Simulation summary

Formula	Space group	Case	Method	Remark	Result	lab value
AcOH	F-43m	(110) surface, 10.3 Å film	DFT-PBEsol	-	specific surface energy 0.75 J/m^2	-
Al2GaN3(100) surface	I-4m2	9.4 Å thick film	DFT-PBEsol	-	ionization potential 5.75 eV	-
PtSn2S6	R-3	-	PET-OMat-S+D3(BJ) (machine-learned potential)	doubtful: it relaxed to a cell whose proportions differ from the given one's by over 8%	VRH shear modulus G 26.51 GPa; aggregate Young's modulus Y (VRH) 65.04 GPa; elastic tensor component C11 148.9 GPa; elastic tensor component C12 35.92 GPa; elastic tensor component C13 21.00 GPa; elastic tensor component C33 26.42 GPa	-
Cu3Sr2O5	Cmmm	copper-site lithium (site 1 of 2), 1 out of 12	DFT-r2SCAN	-	a-axis length 3.902 Å; lattice parameter b 19.43 Å; lattice parameter c 3.464 Å; ⟨d⟩ from the doped site to its 4 NNs 2.042 Å; relative change in volume per atom -0.140 %	-
Au5YLa4(110) surface	P4/mmm	10.4 Å thick film	DFT-r2SCAN	-	WF 2.95 eV	-
beta-cristobalite SiO2	I-42d	silicon-site niobium, 1 out of 16	DFT-r2SCAN	-	calculated widest gap in the density of states around EF 4.451 eV; calculated electronic gap between occupied and empty levels 0.923 eV	undoped SiO2 (amorphous, fused silica): band gap 8.9 eV
SnNaBr3	Cmc2_1	nanosheet, thickness of 2 layers	HISS	-	calculated energy gap 3.28 eV	-
ZnCuHf(11-20) surface	P-6m2	8.6 Å thick film	TASK	-	WF 4.24 eV	-
InAl5N5P	Cm	neutral H interstitial, 36-atom cell	DFT-PBEsol	-	N(E) within ~0.4 eV of EF 0.115 states/eV per atom	-
MgWRh2	P4/mmm	(110) surface, 10.1 Å film	r2SCAN+SOC	-	N(E) within ~0.2 eV of EF 0.583 states/eV per atom	-
KNCO(11-20) surface	R3m	10.4 Å thick film	PET-OMAD-S (machine-learned potential)	-	specific surface energy 0.18 J/m^2	-
TiCoInSe3	P2_1/m	neutral indium-site vacancy, relative to the pure elements, supercell of 36 atoms	DFT-PBEsol	-	formation enthalpy 0.20 eV	-
GaNiTlF6	P312	-	PET-OMat-S (machine-learned potential)	-	frequency of the lowest Γ-point optical mode (negative values denote imaginary frequencies) 50.07 cm⁻¹	-
GaInPSb	P3m1	antimony-site tellurium, 1 out of 9	MACE-MPA-0 (machine-learned potential)	-	substitutional energy -0.20 eV	-
SrHN(001) surface	Cmcm	10.8 Å thick film	HISS	-	calculated energy gap 2.61 eV	-
CsRb4Br5	Immm	(010) surface, 10.4 Å film	DFT (LDA)	-	ionization potential 5.96 eV	-
beta-SeO2	Pmc21	Sn substituting for Se (site 1 of 2), 1 in 16	HSE06+D3(BJ)	-	calculated widest gap in the density of states around EF 4.202 eV; calculated electronic gap between occupied and empty levels 4.202 eV	-
trirutile-type Li2GeF6(001) surface	-	8.8 Å thick film	GW (G0W0@r2SCAN)	doubtful	calculated energy gap 11.54 eV	-
BaCa2Mg	P4mm	-	DFT-HSE06	doubtful: it includes the strain energy of another functional's geometry	formation energy from the elements -0.02 eV per atom	-
Al2Pt3La(110) surface	Cmcm	6.3 Å thick film	DFT-r2SCAN	-	WF 3.73 eV	-
ordered In0.2Ga0.8As	I-4m2	-	HISS+SOC	-	calculated energy gap 1.24 eV	In0.2Ga0.8As (alloy, F-43m): band gap 1.13 eV (film, 300 K, direct; epitaxial single crystal on (100) GaAs, n = 1e17-1e18 cm-3, electroreflectance)
Co2AgSn4	R-3m	(10-11) surface, 10.7 Å film	HISS	-	WF 4.54 eV	-
Ga2AlCu4BS8	C2	-	DFT-HSE06	-	enthalpy of mixing ΔH_mix from the I-4 end members Cu2AlGaS4 and Cu2GaBS4 17.34 meV per atom	-
IrLiCs2Br6(11-20) surface	P-3m1	7.4 Å thick film	DFT (LDA)	-	ionization potential 5.27 eV	-